Within HSE06 on r2SCAN geometries, α-Ga2O3 (R-3c) doped with Ce on 6.25% of the Ga sites (2.6×10²¹ cm⁻³) (without spin-orbit coupling, periodic arrangement of neutral dopant atoms, undoped bulk r2SCAN cell dimensions) (remark: not checked against measurements; the valence band edge is ill-defined) is found to have a calculated mean energy of the majority-spin Ce f level in the gap (above the valence band edge) of 3.72 eV, a calculated bottom of the majority-spin Ce f level in the gap (above the valence band edge) of 3.71 eV, a calculated top of the majority-spin Ce f level in the gap (above the valence band edge) of 3.72 eV, a filling of the majority-spin Ce f level in the gap of 100 % and a share on Ce of the majority-spin Ce f level in the gap of 98 %.